Simulation summary

We ran harmonic transition-state theory on rev-vdW-DF2 on the reaction CH2CH* → CH2* + CH* on Ir(111) (remark: this method missed its lab check on barriers) and found that its log10 of the forward rate constant in s⁻¹ at 200 °C is 1.6, its log10 of the forward rate constant in s⁻¹ at 300 °C is 3.7, its log10 of the forward rate constant in s⁻¹ at 400 °C is 5.2 and its log10 of the reverse rate constant in s⁻¹ at 300 °C, per site at unit coverages is 0.8.

We ran harmonic transition-state theory on RPBE//rev-vdW-DF2 on the reaction AlH2(iPr-amd)* → AlH2* + iPr-amd* on Al-terminated θ-CuAl2(001) (iPr-amd: N,N'-diisopropylacetamidinate) (remark: the barrier may be too low, as DFT didn't follow the whole path; DFT didn't follow the whole path; the reactant is unbound in this method, so this means little) and found that its log10 of the forward rate constant in s⁻¹ at 200 °C is 8.0, its log10 of the forward rate constant in s⁻¹ at 300 °C is 9.1 and its log10 of the forward rate constant in s⁻¹ at 400 °C is 9.9.

We ran harmonic transition-state theory on rev-vdW-DF2 on NH2* → NH* + H* on the Mo/N-terminated β-Mo2N(001) surface (remark: this method missed its lab check on barriers) and found that its log10 of the forward rate constant in s⁻¹ at 200 °C is 2.9, its log10 of the forward rate constant in s⁻¹ at 300 °C is 4.7, its log10 of the forward rate constant in s⁻¹ at 400 °C is 6.0 and its log10 of the reverse rate constant in s⁻¹ at 300 °C, per site at unit coverages is 0.4.

When HCN(ads) → CN(ads) + H(ads) on Al3Sc(111) with mixed Al/Sc termination is calculated with harmonic transition-state theory on rev-vdW-DF2 (remark: this method missed its lab check on barriers), the log10 of the forward rate constant in s⁻¹ at 200 °C is 3.1, the log10 of the forward rate constant in s⁻¹ at 300 °C is 4.9, the log10 of the forward rate constant in s⁻¹ at 400 °C is 6.2 and the log10 of the reaction probability per gas-surface collision at 300 °C is 0.0.

We ran harmonic transition-state theory on r2SCAN+rVV10//rev-vdW-DF2 on the reaction Rh(MeCp)* + O* → Rh(cyclo[C(CH2)CHCHCHCH])* + OH* on Rh(111) (remark: the same calculation in rev-vdW-DF2 missed its lab check on barriers; the barrier may be too low, as DFT didn't follow the whole path; the slab's lower magnetic state isn't used) and found that its log10 of the forward reaction rate per site in s⁻¹ at unit coverages and 200 °C is 1.5, its log10 of the forward reaction rate per site in s⁻¹ at unit coverages and 300 °C is 3.4, its log10 of the forward reaction rate per site in s⁻¹ at unit coverages and 400 °C is 4.7 and its log10 of the reverse rate constant in s⁻¹ at 300 °C, per site at unit coverages is 2.7.

When Cl atom transfer from adsorbed SiCl3 to the Si-terminated (112) surface of tetragonal MoSi2, leaving SiCl2* is calculated with harmonic transition-state theory on rev-vdW-DF2 (remark: this method missed its lab check on barriers), the log10 of the forward rate constant in s⁻¹ at 200 °C is 10.1, the log10 of the forward rate constant in s⁻¹ at 300 °C is 10.5, the log10 of the forward rate constant in s⁻¹ at 400 °C is 10.8 and the log10 of the reverse rate constant in s⁻¹ at 300 °C, per site at unit coverages is 7.6.

We ran harmonic transition-state theory on r2SCAN+rVV10//rev-vdW-DF2 on the reaction Mo(CO)6* → Mo(CO)5* + CO* on Mo(110) precovered with 9.1 CO per nm² (1.75 nm² cell) (remark: the same calculation in rev-vdW-DF2 missed its lab check on clean surfaces' barriers; may be too fast, as any rise to the separated fragments isn't counted) and found that its log10 of the forward rate constant in s⁻¹ at 200 °C is 5.6, its log10 of the forward rate constant in s⁻¹ at 300 °C is 6.9, its log10 of the forward rate constant in s⁻¹ at 400 °C is 7.9 and its log10 of the reactive sticking coefficient at 300 °C, neglecting site blocking by the layer is 0.0.

We ran harmonic transition-state theory on optB88-vdW//rev-vdW-DF2 on detachment of CH3C(CH2)(CH3)N from the W adatom of W(CH3C(CH2)(CH3)N)* on W(110), with CH3C(CH2)(CH3)N remaining on the surface (remark: the same calculation in rev-vdW-DF2 missed its lab check on barriers; the saddle is mainly another motion than the bond's breaking) and found that its log10 of the forward rate constant in s⁻¹ at 200 °C is 10.8, its log10 of the forward rate constant in s⁻¹ at 300 °C is 11.1, its log10 of the forward rate constant in s⁻¹ at 400 °C is 11.4 and its log10 of the reverse rate constant in s⁻¹ at 300 °C, per site at unit coverages is 9.5.

When the elementary step TiCl4* + AlCl3* → AlCl4* + TiCl3* on Al-terminated Al3Ti(110) is calculated with harmonic transition-state theory on rev-vdW-DF2 (remark: this method missed its lab check on barriers; the program warned about an electronic state; close to its periodic image, so may depend on the cell's size; only an estimate, as no saddle converged), the log10 of the forward reaction rate per site in s⁻¹ at unit coverages and 200 °C is -0.1, the log10 of the forward reaction rate per site in s⁻¹ at unit coverages and 300 °C is 2.3, the log10 of the forward reaction rate per site in s⁻¹ at unit coverages and 400 °C is 3.9 and the log10 of the reverse rate constant in s⁻¹ at 300 °C, per site at unit coverages is 8.1.

When cyclo[C(CH2CH3)CH2CH2CH2CH2CH2]* + * → cyclo[C(CH2CH3)CH2CH2CH2CH2CH]* + H* over Ru(10-11) is calculated with harmonic transition-state theory on RPBE//rev-vdW-DF2, the log10 of the forward rate constant in s⁻¹ at 200 °C is 11.6, the log10 of the forward rate constant in s⁻¹ at 300 °C is 12.0, the log10 of the forward rate constant in s⁻¹ at 400 °C is 12.2 and the log10 of the reverse rate constant in s⁻¹ at 300 °C, per site at unit coverages is 7.0.

When CH2NH2(ads) → CH2(ads) + NH2(ads) on mixed-terminated (Ni/Si) NiSi(111) is calculated with harmonic transition-state theory on rev-vdW-DF2 (remark: this method missed its lab check on barriers), the log10 of the forward rate constant in s⁻¹ at 200 °C is 2.5, the log10 of the forward rate constant in s⁻¹ at 300 °C is 4.5, the log10 of the forward rate constant in s⁻¹ at 400 °C is 5.9 and the log10 of the reverse rate constant in s⁻¹ at 300 °C, per site at unit coverages is -3.6.

When the reaction step from CoCl2* and SiH3* to CoCl* and SiH3Cl* on the Co(0001) facet is calculated with harmonic transition-state theory on optB88-vdW//rev-vdW-DF2 (remark: the same calculation in rev-vdW-DF2 missed its lab check on barriers; no saddle was found on the path; a reactant or product has no intact minimum), the log10 of the forward reaction rate per site in s⁻¹ at unit coverages and 200 °C is -9.1, the log10 of the forward reaction rate per site in s⁻¹ at unit coverages and 300 °C is -4.7 and the log10 of the forward reaction rate per site in s⁻¹ at unit coverages and 400 °C is -1.5.